First-principles data

At the rev-vdW-DF2 level, MoO2Br2 adsorbed on Mo(110) precovered with 10.7 Si per nm² (1.12 nm² cell) (remark: an adsorbed state may be short-lived) shows a length of the longest Mo-O bond within the adsorbed species of 2.08 Å.
At the rev-vdW-DF2 level, MoO2(HCl)(NH2)* on the Mo/N-terminated β-Mo2N(001) surface (remark: a bond is so stretched that an adsorbate may be little more than its pieces; some starts fell apart, so it may be short-lived) shows a length of the longest Mo-O bond within the adsorbed species of 1.86 Å.